We ran harmonic transition-state theory on RPBE//rev-vdW-DF2 on the reaction Mo((CH3)3CN)2(N(CH3)2)2* → Mo((CH3)3CN)2(CH3NCH2)(N(CH3)2)* + H* on Mo(110) precovered with 2.3 (CH3)3CN per nm² (cell cross-section 1.75 nm^2) (remark: may be too fast, as any rise to the separated fragments isn't counted) and found that its log10 of the unblocked reaction probability per gas-surface encounter at 300 °C (no blocking by the layer) is -52.0.